DFT results

Within HSE06 on r2SCAN geometries, an O atom (neighbours Ga at 1.88 Å (which has 4 O), Zn at 2.03 Å (4 O), In at 2.24 Å (5 O), In at 2.30 Å (5 O); 3.74 Å from the defect) at an O vacancy holding two H (charge +1; as H2; the missing O was bonded to 2 In and 1 Ga; nearest metals In at 2.1 Å, Ga at 2.3 Å, In at 3.0 Å, Ga at 3.7 Å and Ga at 3.8 Å) in amorphous-phase InGaZnO4 (remark: not checked against measurements; a learned potential made the glass; it may ionize in a larger cell; this form is never the stable one in HSE06) is found to have a ¹⁷O isotropic hyperfine coupling constant of -76.2 MHz, a ¹⁷O hyperfine principal value (smallest in magnitude) of -69.6 MHz, a ¹⁷O hyperfine principal value (intermediate in magnitude) of -69.6 MHz and a largest-magnitude ¹⁷O A-tensor principal component of -89.3 MHz.